DFT results

Formula & Space group & Case & Method & Remark & Result \\
\hline
the gas-phase ligand exchange AlF3 + Al(CH3)2Cl → AlClF2 + Al(CH3)2F & - & - & PW6B95-D3(BJ)//ωB97X-D3(BJ) & not checked against measurements & reaction enthalpy at 298 K -0.5 kJ/mol \\
perovskite SrTiO3 with 4 La for Sr and 4 Ga for Ti in 8 formula units & - & one quasi-random cell, stress-free, space group P1, pseudocubic axes a ≤ b ≤ c, single domain at 0 K and fixed strain & r2SCAN+rVV10 with PBEsol's Born charges and ε∞ & this method missed its lab check; the cell is polar, so this may be a frozen ferroelectric's response; omits the quantum motion that keeps real SrTiO3 non-polar & permittivity between fields of ±1 MV/cm (along a) 57.2; polarization induced by 1 MV/cm (along a, in the stiffer sense) 4.92 μC/cm²; energy density stored at 1 MV/cm (along a, in the stiffer sense) 2.38 J/cm³; polarization induced by 1 MV/cm (along a, in the softer sense) 5.03 μC/cm²; energy density stored at 1 MV/cm (along a, in the softer sense) 2.47 J/cm³ \\
the aqueous oxidation of the Ge-Si bond of GeH(SiH3)F-SiH3 (a cluster model of SiGe) by H2O2 & - & 3 further explicit waters, etchant at 1 mol/L, multistep oxidation & ωB97M-V/SMD//B3LYP-D4 & this method missed its lab check & Gibbs energy of the reactant complex relative to the separated reactants (25 °C) 22.5 kJ/mol; Gibbs energy of the first intermediate relative to the separated reactants (with the bond whole, 25 °C) 76.0 kJ/mol; Gibbs energy of the second intermediate relative to the separated reactants (with the bond broken and nothing in its place, 25 °C) 69.9 kJ/mol; Gibbs energy of the third transition state relative to the separated reactants (Ge-O forms, O-O breaks and 2 H transfers, 25 °C) 99.5 kJ/mol; Gibbs energy of the product complex relative to the separated reactants (25 °C) -427.8 kJ/mol \\
CHC(C)O(a) → CCO(a) + CH(a) on the copper (111) surface & - & - & harmonic transition-state theory on rev-vdW-DF2 & this method missed its lab check on barriers; a lower path, on which other bonds change too, may exist & log10 of the forward rate constant in s⁻¹ (200 °C) 7.2; log10 of the forward rate constant in s⁻¹ (300 °C) 8.3; log10 of the forward rate constant in s⁻¹ (400 °C) 9.1; log10 of the backward rate constant in s⁻¹ (300 °C, per site at unit coverages) 0.8 \\
BN & F-43m & Mn on B's site, in its lowest form at each charge & DFT-HSE06 & the spin is unsure; not checked against measurements & lowest principal value of the elastic dipole (positive if it expands the crystal) (charge 0) 19.4 eV; middle principal value of the elastic dipole (positive if it expands the crystal) (charge 0) 29.1 eV; highest principal value of the elastic dipole (positive if it expands the crystal) (charge 0) 29.1 eV \\
Ba/Nb co-substituted ZrO2 (monoclinic, P21/c) with cation fractions of 3.12% and 6.25%, respectively & - & cell and ions relaxed to zero stress, single Zr29Nb2BaO64 SQS cell & DFT-PBEsol & not checked against measurements & shortest edge of the pseudocubic cell 5.139 Å; middle edge of the pseudocubic cell 5.226 Å; longest edge of the pseudocubic cell 5.290 Å \\
aqueous Si(OH)3-SiH3 + H2O reaction assisted by HF (Si–Si cleavage in a cluster model of silicon) & - & explicit solvation by 3 further H2O, 1 mol dm⁻³ etchant, by an associative mechanism & r2SCAN-D4/SMD//B3LYP-D4 & this method missed its lab check & Gibbs energy of the reactant complex relative to the separated reactants (25 °C) 16.4 kJ/mol; Gibbs energy of the intermediate relative to the separated reactants (adduct, 25 °C) 64.8 kJ/mol; Gibbs energy of the second transition state relative to the separated reactants (Si-Si breaks and 5 H transfers, 25 °C) 97.1 kJ/mol; Gibbs energy of the product complex relative to the separated reactants (25 °C) -89.0 kJ/mol \\
Langmuir–Hinshelwood step cyclo[CCHCH2CHCHCHCH2CH](a) + O(a) → cyclo[CCCH2CHCHCHCH2CH](a) + OH(a) over Rh(111) & - & - & harmonic transition-state theory on r2SCAN+rVV10//rev-vdW-DF2 & the same calculation in rev-vdW-DF2 missed its lab check on barriers; the slab's lower magnetic state isn't used & log10 of the forward rate constant in s⁻¹ (200 °C, per site at unit coverages) -0.6; log10 of the forward rate constant in s⁻¹ (300 °C, per site at unit coverages) 1.9; log10 of the forward rate constant in s⁻¹ (400 °C, per site at unit coverages) 3.6; log10 of the backward rate constant in s⁻¹ (300 °C, per site at unit coverages) 2.6 \\
gaseous C6H5S (SMILES [S]c1ccccc1) & - & - & ωB97M-V//ωB97X-D3(BJ) & not checked against measurements & adiabatic electron affinity 2.29 eV \\
bare Mo(110) & - & reaction Mo(PhEt)2 → C16H19Mo* + H* (by C-H scission; Mo(PhEt)2 = bis(ethylbenzene)molybdenum) at a full inhibitor layer of aniline (bound by aniline → C6H6N* + ½ H2; 2.6 per nm²), less one molecule per cell,, 1.54 nm² cell, gas at 10 Pa & transition-state theory on rev-vdW-DF2//r2SCAN+rVV10 & not checked against measurements; a spectator ligand has slipped on or left its metal; a structure isn't fully relaxed; with estimated vibrations & log10 of the reaction probability per collision (250 °C) 0.0 \\
diamond cubic Si & Fd-3m & Cu on Si's site, charge +1, spin 1, about C3v symmetry, nucleus: Cu with 4 Si at 2.35 to 2.42 Å, part of the defect and with the most spin & r2SCAN on HSE06 geometries & the ground state is unsure & net spin on the atom (in its Voronoi cell) 0.339 electrons \\
single Au adatom on a free-standing pristine 1H-MoS2 monolayer & - & adsorption site, 81-atom periodic sheet & r2SCAN+rVV10 & - & highest filled level relative to the vacuum (on the atom's side) -5.26 eV; lowest empty level relative to the vacuum (on the atom's side) -4.49 eV \\
OH-terminated α-cristobalite SiO2(101) bearing 4.9 single Si–OH groups per square nanometer & - & O atom (in CF2O; bonded to C, and to Si of the surface) of reacted COF2 (turned into CHF2O2 (with OH from the slab, on Si)), adsorbed at an areal density of 0.61/nm² & r2SCAN ΔSCF on r2SCAN+rVV10 geometries & its lab check passed, but had no case like this; other products may be lower & core-level O 1s binding energy (from the vacuum level of the adsorbate-free surface, calibrated to one measured line) 538.94 eV; core-level O 1s binding-energy shift (relative to the substrate's own line) 0.97 eV; initial-state part of the O 1s shift (relative to the substrate's own line) 0.70 eV; final-state (screening) part of the O 1s shift (relative to the substrate's own line) 0.27 eV \\
monoclinic hafnia & P2_1/c & Al_Hf defect, charge state +1, free-carrier scattering neglected, directionally averaged & PBEsol (partly with r2SCAN force constants) + T-matrix and Boltzmann transport & the same calculation in r2SCAN missed its lab check on dopants that give free carriers; the defect's scattering is probably a little low; the host's anharmonic force constants fit less well than usual; rough, as a distortion around the defect is nearly unstable & threshold defect concentration (lowering the lattice thermal conductivity at 300 K by 10%) 2e+19 cm⁻³; threshold defect concentration (lowering the lattice thermal conductivity at 300 K by 50%) 3.1e+20 cm⁻³ \\
Pt2Al3 & P-3m1 & jump of one host Pt atom into a neighboring Pt vacancy, 4.23 Å jump with fractional vector 0.33, 0.67, 0.67 & DFT-r2SCAN & not checked against measurements; the jump passes through an intermediate minimum & energy barrier 2.65 eV \\
homogeneous gas reaction WF6 + SiH2 → W(SiH2F)F5 (bond insertion) & - & - & transition-state theory with Eckart tunneling on ωB97M-V//ωB97X-D3(BJ) & this method missed its lab check on rates; may be far slower at low pressure & log10 of the reaction probability per collision (100 °C, high-pressure limit) -5.3; log10 of the reaction probability per collision (200 °C, high-pressure limit) -4.9; log10 of the reaction probability per collision (300 °C, high-pressure limit) -4.6; log10 of the reaction probability per collision (400 °C, high-pressure limit) -4.3 \\